Calculated properties

Within r2SCAN+rVV10, the band of the rock of CH3 bonded to N (mixed with the antisymmetric N-C stretch of CH3 bonded to N; the 3rd highest in wavenumber of 3 such; 2 modes per cell) at the reacting site after the step Zr-O-H* + Hf(NMe2)4 → Zr-O-Hf(NMe2)3* + HNMe2 (earlier: ZrCl4 binds at O-H and loses Cl as HCl, then H2O replaces the grafted group's Cl with OH, releasing HCl (three times)) on low-cristobalite SiO2(101) (single-silanol coverage: 4.9 nm⁻²) (1.6 nm² supercell) (remark: such values missed their lab check in r2SCAN+rVV10; the product may have lower forms) is found to have a harmonic wavenumber (intensity-weighted mean) of 1070 cm-1 and a harmonic wavenumber with D in place of H of 827 cm-1. Within PBEsol, the band of the antisymmetric C-H stretch of CH3 bonded to Al (4 modes per cell) at the reacting site before the step AlMe2* → AlMe* + Me* (earlier: AlMe3 monomer dissociates at its bond to Me) on amorphous InGaZnO4 with no adsorbates (1.2 nm² supercell) (remark: such values missed their lab check in r2SCAN+rVV10; one small patch, and a learned potential made the glass) is found to have a harmonic wavenumber (intensity-weighted mean) of 3009 cm-1. The band of the bend of OH bonded to Si (3 modes per cell) at the reacting site before the step O-H* + HfCl4 → O-HfCl3* + HCl on OH/NH-terminated β-Si3N4(0001) (6.0 OH nm⁻², 6.0 NH nm⁻²) (1.5 nm² supercell) was studied in rev-vdW-DF2 (remark: such values missed their lab check in r2SCAN+rVV10), where its harmonic wavenumber (intensity-weighted mean) equals 984 cm-1. Within PBEsol, the band of the symmetric Mo-O stretch of O bonded to Mo and Zr (one mode per cell) at the reacting site after the step O-H* + MoO2Cl2 → O-MoO2Cl* + HCl on hydroxylated m-ZrO2(-111) with 4.5 bridging OH/nm² (1.3 nm² supercell) (remark: such values missed their lab check in r2SCAN+rVV10; the product may have lower forms) is found to have a harmonic wavenumber of 863 cm-1. The band of the Mo-O stretch of O bonded to Mo (one mode per cell) at the reacting site after the step MoO2Cl* → MoO2* + Cl* (earlier: MoO2Cl2 dissociates at its bond to Cl) on Ru(0001) (clean) (1.0 nm² supercell) was studied in r2SCAN+rVV10 (remark: such values missed their lab check in r2SCAN+rVV10; the product may have lower forms), where its harmonic wavenumber equals 963 cm-1. Within r2SCAN, a silver atom occupying a zinc lattice site next to lithium in an interstitial position in zincite (ZnO) (charge 0, Cs symmetry, local vibrational mode: the 6th highest of 6, mostly of atoms other than the defect's Li, in a phonon gap) (remark: its lab check passed, but had no case like this) is found to have a harmonic wavenumber of 314 cm-1, a harmonic wavenumber (⁶Li in place of ⁷Li at the defect's Li) of 314 cm-1 and a harmonic wavenumber (¹⁸O in place of ¹⁶O at an O 1.82 Å from the defect's Li) of 304 cm-1. The band of the antisymmetric W-O stretch of O bonded to Mo and two W (one mode per cell) at the reacting site before the step MoO2Cl* → MoO2* + Cl* (earlier: MoO2Cl2 dissociates at its bond to Cl) on W(110) (clean) (1.1 nm² supercell) was studied in rev-vdW-DF2 (remark: such values missed their lab check in r2SCAN+rVV10; other bonds also changed, which the equation doesn't show), where its harmonic wavenumber equals 311 cm-1. A phosphorus atom occupying a silicon lattice site next to a phosphorus atom occupying a silicon lattice site in Si2N2O in Cmc2_1 (charge -2, C1 symmetry, local vibrational mode: the 2nd highest of 2, mostly of atoms other than the defect's P, in a phonon gap) was studied in RPBE at r2SCAN's lattice (remark: its lab check passed, but had no case like this), where its harmonic wavenumber equals 801 cm-1. A gain peak (mostly the bend of CH bonded to two C and O) in the infrared difference spectrum (after less before, reacting groups only, field normal to the surface, 20 cm-1 line width) of the step AlMe2(OiPr) → AlMe(OiPr)* + Me* on Mo(110) (clean) (1.1 nm² supercell) was studied in r2SCAN+rVV10 (remark: such values missed their lab check in r2SCAN+rVV10; the product may have lower forms), where its harmonic wavenumber equals 1346 cm-1. Within rev-vdW-DF2, the band of the Al-O stretch of OH bonded to two Al (mixed with the antisymmetric Si-C stretch of CH3 bonded to Si; 2 modes per cell) at the reacting site before the step O-H* + O-SiMe2(NMe2)* → (O)2SiMe2* + HNMe2 (earlier: SiMe2(NMe2)2 binds at O-H and loses NMe2 as HNMe2) on hydroxylated α-Al2O3(0001) with a bridging OH density of 15.3 nm⁻² (1.4 nm² supercell) (remark: such values missed their lab check in r2SCAN+rVV10) is found to have a harmonic wavenumber (intensity-weighted mean) of 648 cm-1. Within PBEsol at r2SCAN's lattice, Na on Cd's site next to interstitial H in zinc-blende CdTe in F-43m (charge 0, C3v symmetry, local vibrational mode: the highest of 4, mainly a stretch of Te-H) is found to have a harmonic wavenumber (64-site cell, one k-point) of 1990 cm-1. Within PBEsol, the band of the bend of SiH bonded to Ge and two Si (2 modes per cell) at the reacting site after the step SiH2Cl2(g) → SiH2Cl* + Cl* (at two bonded surface atoms (bare Si and bare Ge)) on otherwise H-passivated (110) surface of Si (1.3 nm² supercell) (remark: the product may have lower forms) is found to have a harmonic wavenumber (intensity-weighted mean) of 590 cm-1. Within r2SCAN, a carbon atom occupying a sulfur lattice site in 2H-WS2 (2H polytype, at the measured lattice, charge -2, C3v symmetry, local vibrational mode: the highest of 3, 2-fold degenerate) is found to have a harmonic wavenumber of 641 cm-1, a harmonic wavenumber (from the fewer displacements used to compare functionals) of 647 cm-1 and a harmonic wavenumber (¹³C in place of ¹²C at the defect's C) of 617 cm-1. Within RPBE, a fluorine atom occupying a sulfur lattice site next to an oxygen atom occupying a sulfur lattice site in 2H-MoS2 in P6_3/mmc (2H polytype, at the measured lattice, charge +1, C3v symmetry, local vibrational mode: the highest of 3, shared by the defect's F and O) is found to have a harmonic wavenumber of 538 cm-1. The band of the skeletal bend at CH bonded to two C and Pt (mixed with the skeletal bend at C bonded to three C; the lower in wavenumber of 2 such; 2 modes per cell) at the reacting site after the step Pt(MeCp)Me3 → Pt(MeCp)Me2* + Me* on Ir(111) (clean) (1.0 nm² supercell) was studied in rev-vdW-DF2 (remark: such values missed their lab check in r2SCAN+rVV10; other bonds also changed, which the equation doesn't show; the product may have lower forms), where its harmonic wavenumber (intensity-weighted mean) equals 306 cm-1. A silicon atom occupying an indium lattice site next to hydrogen in an interstitial position in ZB InP (charge 0, C3v symmetry, local vibrational mode: the 5th highest of 7, mostly of atoms other than the defect's H and Si, 2-fold degenerate, in a phonon gap) was studied in r2SCAN (remark: its lab check passed, but had no case like this), where its harmonic wavenumber equals 286 cm-1. Within HSE06, a molybdenum atom occupying a tungsten lattice site next to a phosphorus atom occupying a selenium lattice site in 2H-WSe2 (2H polytype, at the measured lattice, charge 0, Cs symmetry, local vibrational mode: the 3rd highest of 3, mainly a stretch of W-P) is found to have a harmonic wavenumber of 361 cm-1. Within PBEsol at r2SCAN's lattice, an aluminum atom occupying a lanthanum lattice site next to a hafnium atom occupying a lanthanum lattice site in hexagonal La2O3 (charge +1, C1 but nearly Cs symmetry, local vibrational mode: the 2nd highest of 5, mainly a stretch of O-Al) (remark: its lab check passed, but had no case like this) is found to have a harmonic wavenumber of 663 cm-1. Within r2SCAN+rVV10, the band of the Hf-F stretch of F bonded to Hf and W (mixed with the antisymmetric W-F stretch of F bonded to Hf and W; skeletal bend at W bonded to five F and two O; the lower in wavenumber of 2 such; one mode per cell) at the reacting site after the step O-H* + WF6 → O-WF5* + HF on hydroxylated m-HfO2(-111) (2.3 terminal OH and 2.3 μ-OH per nm²) (1.3 nm² supercell) (remark: such values missed their lab check in r2SCAN+rVV10; other bonds also changed, which the equation doesn't show; the product may have lower forms) is found to have a harmonic wavenumber of 450 cm-1 and a harmonic wavenumber with D in place of H of 450 cm-1. N on O's site next to a vacancy of O in cubic Y2O3 in Ia-3 (charge -1, C1 symmetry, local vibrational mode: the only one) was studied in PBEsol at r2SCAN's lattice (remark: its lab check passed, but had no case like this; may lie within the host's longitudinal optical band), where its harmonic wavenumber equals 602 cm-1. The band of the symmetric Mo-O stretch of O bonded to In and Mo (one mode per cell) at the reacting site after the step MoO2Cl2 → MoO2Cl* + Cl* on uncovered InAs(110) (1.6 nm² supercell) was studied in rev-vdW-DF2 (remark: the product may have lower forms), where its harmonic wavenumber equals 874 cm-1. Within r2SCAN, interstitial P in zinc-blende GaP in F-43m (charge -1, C2 symmetry, local vibrational mode: the highest of 4 found about its light atoms, mainly a stretch of P-P) is found to have a harmonic wavenumber of 542 cm-1 and a harmonic wavenumber (64-site cell, one k-point) of 527 cm-1. Within rev-vdW-DF2, the band of the Hf-N stretch of N bonded to two C and Hf (mixed with the N-C stretch of CH2 bonded to C and N; the lower in wavenumber of 2 such; one mode per cell) at the reacting site after the step Ge-H* + Hf(NEtMe)4 → Ge-Hf(NEtMe)3* + HNEtMe on H-terminated Ge(100)-(2×1) (one H per dimer atom) (1.3 nm² supercell) (remark: the product may have lower forms) is found to have a harmonic wavenumber of 498 cm-1. Within rev-vdW-DF2, the band of the antisymmetric C-H stretch of CH3 bonded to two Rh (one mode per cell) at the reacting site after the step OMe* → O* + CH3* (earlier: OMe is adsorbed alone) on Rh(111) (clean) (1.0 nm² supercell) (remark: such values missed their lab check in r2SCAN+rVV10; the product may have lower forms) is found to have a harmonic wavenumber of 3007 cm-1.